With GGA-PBEsol, we obtain for monoclinic C₂CrN₂Ni₅ (Cm) (external pressure of 3 GPa) an electronic DOS in a window of about ±0.2 eV centered on the Fermi energy of 0.562 states/eV per atom. Calculations on monoclinic As₂BaSb (C2/m) (external pressure of 1 GPa) with HSE yield an electronic DOS in a window of about ±0.2 eV centered on the Fermi energy of 0.023 states/eV per atom. With r²SCAN, we obtain for tetragonal ordered Pd₄Se₀.₅S₀.₅ (P4̄) ([100] axis strained uniaxially by -1.6%) an electronic DOS in a window of about ±0.2 eV centered on the Fermi energy of 0.477 states/eV per atom, a strain energy per atom of 1.552 meV/atom and a stress along the uniaxial loading direction (positive for tension) of -2.022 GPa. Calculations on SrBa3Au4 (P3m1) (on the lattice of SrCa3Au4) with MS-PBEl yield an electronic DOS in a window of about ±0.2 eV centered on the Fermi energy of 0.659 states/eV per atom.